Calculated properties

formula & space group & method & formation energy per atom [eV per atom] & lab value \\
\hline
Cs$_5$C$_6$ & C222$_1$ & r2SCAN+rVV10 & 0.01 & - \\
SnSe2 & I-42d & r2SCAN+rVV10 & -0.38 & SnSe2 (P-3m1): formation enthalpy -124.7 kJ/mol (298 K) \\
Li$_3$Cd$_6$In$_3$Te$_4$Se$_8$ & P-4 & r2SCAN+rVV10 & -0.78 & - \\
NaLaSb$_2$O$_7$ & Imma & r²SCAN & -2.19 & - \\
MgGa2I8 & C2/m & r2SCAN+rVV10 & -0.72 & - \\
AlVO$_4$ & Cmcm & r2SCAN+U & -2.77 & - \\
Li$_3$Cu(SO$_4$)$_2$·2H$_2$O & P1 & r²SCAN & -1.54 & - \\
CuB3O5 & P212121 & HSE06 & -2.11 & - \\
BiTeOF$_7$ & Cc & HSE06 & -2.03 & - \\
Ca3GeSe2S2 & Cm & r2SCAN+rVV10 & -1.84 & - \\
LaNiAsO & P4/nmm & r²SCAN & -2.05 & - \\
LiYSi & P4/nmm & vdW-DF-cx & -0.60 & - \\
Cs$_4$RbBiNbO$_3$ & Pca2$_1$ & r2SCAN+rVV10 & -1.57 & - \\
Lu3Cu5In2O10 & C2/m & r²SCAN & -2.05 & - \\
Pd5Pt3As2Te14 & P-3m1 & r²SCAN & -0.34 & - \\
KLa$_2$AgTe$_4$ & P2$_1$/c & r2SCAN+rVV10 & -1.46 & - \\